Simulation summary

Σ17(410) Cu GB with O_i (site 1) + O_i (site 2); r2SCAN; ΔE_seg per defect: -1.26 eV; specific grain-boundary energy: -0.55 J/m2; GB excess volume: 0.888 Å
Σ = 13 (510) tungsten grain boundary with F inserted into interstice 1; r2SCAN (CP2K, on a learned potential's structure, mesh ang: 28, transmission mesh ang: 130); specific resistance γ_R: 1.358 fΩ m²
Σ9(114) grain boundary in Mo with C in hole 1 and C in hole 3 and S for its tight atom; LDA (SIESTA, on a learned potential's structure, single-ζ); specific resistance γ_R: 1.336 fΩ m²
Sb-on-Si defect in atomic layer 3 (site 1, next to 4 Si atoms) of the Si/amorphous Mo0.33Si0.67 junction, sample 2; r2SCAN; V_doped − V_undoped: 8.74 Å^3; residual ΔE after dopant removal: 0.021 eV; residual volume change after dopant removal (absolute value): 1.3 Å^3
O on Pd(111) under +5% strain; r2SCAN (VASP); E_ads(O) at 1/4 ML: -1.79 eV
Ge hopping along Si²⁺-O-Si³⁺ at a Si(110)/SiO2 interface, model D (across 12: Si-O-Si 134°) at -0.1% strain; HSE06; migration barrier E_m: 0.75 eV
O/V(110) after exposure to 200 L of O2 at 400 K; the mean of r2SCAN and BEEF-vdW (remark: a bulk oxide is more stable); E_ads of the last O atoms: -2.47 eV; average adsorption energy per O atom: -4.30 eV
substitutional Ga on Ge site 4, coordinated by 3 Ti, 2 Ge and 1 Si, in atomic layer 1 of the Si0.5Ge0.5/amorphous Ti0.50(Si,Ge)0.50 interface (sample 9); r2SCAN; V_doped − V_undoped: -2.62 Å^3; residual ΔE after dopant removal: 0.0014 eV; residual volume change after dopant removal (absolute value): 0.10 Å^3
(10-12) grain boundary in ruthenium doped substitutionally with sulfur at the site of large local atomic volume; LDA (CP2K, on a learned potential's structure); specific resistance γ_R: 0.697 fΩ m²
Σ3(111) copper grain boundary modeled in a 5-fold supercell with an interstitial carbon impurity at site 1; r2SCAN (CP2K, on a learned potential's structure, mesh ang: 28, transmission mesh ang: 130); specific resistance γ_R: 0.407 fΩ m²
Si(111)/SiO2 interfacial F hop (path Si⁰-Si³⁺-O, model A, entry #45, r(Si-Si) = 2.36 Å, θ(Si-O-Si) = 141°, charge -1); HSE06 (VASP, on relaxed structures, arrangements: 3, mesh: 3); hop reaction energy (E_FS − E_IS): -1.52 eV
Ga-on-Si defect in atomic layer 2 (site 1, next to 4 Si atoms) of the Si/amorphous Ti0.50Si0.50 junction, sample 14; r2SCAN; V_doped − V_undoped: -0.976 Å^3; residual ΔE after dopant removal: 0.00069 eV; residual volume change after dopant removal (absolute value): 0.088 Å^3
P-on-Si defect in atomic layer 2 (site 1, next to 4 Si atoms) of the Si/amorphous Ti0.50Si0.50 junction, sample 14; HSE06 + spin-orbit coupling; E_seg relative to the bulk: -0.85 eV; change in electron Schottky barrier height: -0.112 eV
oxygen on a monolayer of Pd on Pd on Pt(111); r2SCAN (VASP, free layers: 2, k points: 12, layers: 4); E_ads(O) at 1/4 ML: -1.50 eV
O/Os(0001) after exposure to 3 L of O2 at 350 K; the mean of r2SCAN and BEEF-vdW; E_ads of the last O atoms: -2.06 eV; average adsorption energy per O atom: -2.46 eV
oxygen on Mo_ML/Pt(111); the mean of r2SCAN and BEEF-vdW; E_ads(O) at 1/4 ML: -4.24 eV; energy of adsorption of additional oxygen from 1/4 up to 1/2 monolayer coverage: -4.22 eV; O adsorption energy (θ = 1/2 → 1 ML): -3.85 eV; adsorption-induced work-function shift ΔΦ at θ = 1/4 ML: -0.22 eV; O–surface stretching frequency at 1/4 ML: 503 cm^-1; layer inversion energy for the two outermost layers under adsorbed oxygen: 0.85 eV/atom